{"compound": "Ge(110):H (1 H per top Ge)", "system": "etch step (*Ge)(*GeH)2Ge• + SF4(g) → (*Ge)(*GeH)2GeF + SF3(g) (the dangling bond taking F from SF4), lateral cell size: 1.36 nm²", "method": "r2SCAN+rVV10", "remark": "not checked against measurements; a structure isn't fully relaxed", "reaction energy from separated reactants to separated products [eV]": -0.80, "E_des of the gaseous product [eV]": 0.31}
{"compound": "reaction Cu(P(CH3)3)(Cp)* → Cu(P(CH3)3)* + (Cp)* on Cu(111)", "method": "r2SCAN+rVV10//rev-vdW-DF2", "remark": "this method puts whole depositions too far uphill", "ΔE_rxn (species adsorbed separately) [eV]": -0.29}